MgCdZn2S4 [I-42m], +1.5% (001) biaxial strain; HSE06 hybrid DFT; conduction-band effective mass 0.21 mₑ
C7H3ClN2O2 [P-1], pressure: 4.5 GPa; HSE06+D3(BJ); conduction-band effective mass 3.45 mₑ
YVO4 [I41/amd]; SCAN+rVV10; conduction-band effective mass 1.15 mₑ
C6H6I2N2O [P-1]; rVV10 (remark: doubtful); conduction-band effective mass 3.11 mₑ
Bi2TaAsO8 [P2/c]; DFT (PBEsol); conduction-band effective mass 0.76 mₑ
Lu2SSe2 [C2/m], C2/m ordering; DFT (PBEsol) (remark: doubtful: it relaxed to a cell whose proportions differ from the given one's by over 8%); conduction-band effective mass 0.34 mₑ
MgZnC [P4222]; DFT-LDA; conduction-band effective mass 0.10 mₑ
C7BrF4N [Pna21], pressure: 4 GPa; DFT-LDA; conduction-band effective mass 2.51 mₑ
YTaO4 [Cmc21], -3% uniaxial strain along [001]; DFT (PBEsol) (remark: doubtful); conduction-band effective mass 1.74 mₑ
C16H12N8Se2 [P-1], pressure: 4.5 GPa; mBJ (remark: doubtful); conduction-band effective mass 3.54 mₑ
GeF4 [C2/c]; r2SCAN+D3(BJ); conduction-band effective mass 0.70 mₑ
BaSr2Cd3O6 [C2]; HSE06 hybrid DFT; conduction-band effective mass 0.38 mₑ
C2H6Mg [P21/c]; GLLB-SC; conduction-band effective mass 0.51 mₑ
La4SiGeBr4 [P2/m], +2.4% shear strain between [100] and [010]; r2SCAN+D3(BJ) (remark: doubtful); conduction-band effective mass 0.41 mₑ
Li2CuCl3 [I4/mmm]; HSEsol; conduction-band effective mass 0.38 mₑ
C12H8AuN5O3 [C2], +0.75% (001) biaxial strain; rVV10 (remark: doubtful); conduction-band effective mass 4.01 mₑ
Si2C3 [C2/m], +2% uniaxial strain along [100], other dimensions held; GFN1-xTB (tight binding); conduction-band effective mass 1.28 mₑ
AsFBr2 [Cm], on the lattice of AsFCl2; r2SCAN+D3(BJ) (remark: doubtful: it relaxed to a cell whose proportions differ from the given one's by over 8%); conduction-band effective mass 0.88 mₑ
In2O3 [C2/m], at 15 GPa; MS2; conduction-band effective mass 0.16 mₑ [experiment: In2O3 (Ia-3) at ambient pressure: electron mass = 0.3 m_e (crystalline)]
SiSSe [P21/c]; GLLB-SC (remark: doubtful); conduction-band effective mass 0.91 mₑ
Ca2MgS3 [P-3m1]; DFT (PBEsol); conduction-band effective mass 0.43 mₑ
Sr3Ti2O7 [Imm2], on the lattice of Ca3Ti2O7; r2SCAN meta-GGA; conduction-band effective mass 0.61 mₑ
C6Br8O4 [P-1], pressure: 3 GPa; r2SCAN+D3(BJ); conduction-band effective mass 3.95 mₑ
PbGe2Br6 [C2/m]; vdW-DF-cx (remark: doubtful: the cells may differ in a second way, such as a distortion that only some of them made, so their differences needn't come from the stated change); conduction-band effective mass 1.04 mₑ